{"compound": "amorphous InGaZnO4", "system": "Zn atom (bonded to 3 O; to 4 O without the defect; 1.76 Å from the defect) at an O vacancy (charge 0; the missing O was bonded to 1 In and 3 Zn; nearest metals Zn at 1.6 Å, Zn at 1.8 Å, In at 1.9 Å, Zn at 2.5 Å and Ga at 3.3 Å)", "method": "HSE06 on r2SCAN geometries", "remark": "such values missed their lab check; a learned potential made the glass", "⁶⁷Zn NQCC (C_Q) [MHz]": 22.0}